Simulation summary

When C3CsMnN3 [Fm-3m] (uniaxially strained by -1.5% along [111]) is calculated with HSE, the largest spin moment on one atom is 1.800 μB.
When S5Zr [Cmcm] is calculated with r²SCAN+D3(BJ), the refractive index at 589 nm is 2.888, the refractive index at 193 nm is 1.854 and the extinction coefficient at 193 nm is 2.002.